First-principles data

amorphous SiO2 with 4.1 OH per nm², reaction Mo(CO)6 → Mo(CO)5* + CO at a full inhibitor layer of butanoic acid (bound by nPrCOOH + OH* → C4H7O2* + H2O; 3.4 per nm²), less one molecule per cell,, 1.45 nm² cell, gas at 10 Pa | transition-state theory on ωB97M-V//r2SCAN+rVV10 (remark: not checked against measurements; one patch of a glass that a learned potential made; the slab has a lower form; with estimated vibrations) | log10 of the surface reaction rate constant relative to the adsorbed state, k in s⁻¹, T = 250 °C -0.3
a-HfO<sub>2</sub> (6.7 OH nm⁻²) with coadsorbed MoF<sub>5</sub>* + F* from MoF<sub>6</sub> (one surface O abstracted by Mo in the relaxed structure), reaction MoOF5* + H2 → MoHF5(OH)*, 10 Pa gas pressure, 1.19 nm² cell | transition-state theory on HSE06-D3(BJ)//r2SCAN+rVV10 (remark: not checked against measurements; one patch of a glass that a learned potential made; the precursor's own reaction is doubtful; with estimated vibrations) | log10 of the surface reaction rate constant relative to the adsorbed state, k in s⁻¹, T = 250 °C -8.8